amorphous HfO<sub>2</sub> with 6.7 OH groups/nm², surface Hf atom (bonded to 6 O and H, and to Si of the adsorbate; 1.6 Å below the adsorbate-free surface's top heavy atom) beside intact adsorbed SiH2, adsorbate coverage of 0.84 per nm² / r2SCAN+rVV10 (remark: one small patch, and a learned potential made the glass; at best metastable, as a reacted form is lower; a bond of the surface opens) / shortest Hf-O bond distance: 2.06 Å / Hf-O bond length (max): 2.26 Å / d(Hf–H): 2.21 Å / surface–adsorbate Hf–Si bond length: 2.67 Å